P63/mmc WSe2(0001) on P-3m1 AgScSe2(10-10) was studied in r²SCAN+rVV10, where its work of separation (WoS) equals 0.253 J m-2, its minimum distance across the interface d_min equals 3.40 Å and its interface dipole Δ equals -0.0453 eV.
P63/mmc MoTe2 (0001) on a Pnma SnSe (100) substrate was studied in r²SCAN+rVV10 with HSE06 band edges, where its ΔEv (MoTe2 relative to SnSe) equals -0.391 eV and its ΔEc (MoTe2 relative to SnSe) equals -0.165 eV.